Computed values

With GGA-PBEsol, we obtain for tetragonal Ag1 Al1 Ni1 Ti1 (P4mm) (on the lattice of TiRuNiAl) a mean nearest-neighbor separation of 2.523 Å and an average distance from the Ag site to its 14 nearest neighbors of 2.788 Å.